We ran PET-OMat-S (machine-learned potential) on ZrTaNbN₃ (Amm2, No. 38) (remark: without LO-TO splitting) and found that its maximum zone-center phonon frequency (no LO-TO splitting) is 642 cm⁻¹.